{"formula": "LaB2N3", "sg": "No. 193", "xc": "r2SCAN meta-GGA", "calculated minimum vertical gap between the valence and conduction bands [eV]": 1.68}
{"formula": "K4CdAs2", "sg": "R-3m", "xc": "r2SCAN+rVV10", "ΔEf [eV/atom]": -0.53}
{"formula": "RbMoF3", "sg": "No. 139", "xc": "DFT (PBE)", "ρ_calc [g/cm3]": 4.12, "signed distance to the hull of all other phases (positive above) [meV atom⁻¹]": 521, "cohesive energy [eV/atom]": 4.01, "density of states at the Fermi level [per eV per atom]": 0.14}
{"formula": "sodium hydrogen selenide (NaHSe)", "sg": "No. 40", "xc": "r2SCAN meta-GGA", "V/N [Å^3/atom]": 24.6}
{"formula": "molybdenum trichloride (MoCl3)", "sg": "No. 59", "xc": "r2SCAN+rVV10", "magnetic moment [Bohr magnetons per atom]": 0.00}
{"formula": "ScC8N", "sg": "No. 51", "xc": "r2SCAN meta-GGA", "ΔEf [eV/atom]": -0.20}
{"formula": "Ge3Te2Se", "sg": "No. 157", "xc": "r2SCAN+D4", "V/N [Å^3/atom]": 29.9}
{"formula": "Cr2Nb4O13", "sg": "No. 8", "xc": "r2SCAN+U", "magnetic moment [Bohr magnetons per atom]": 0.00}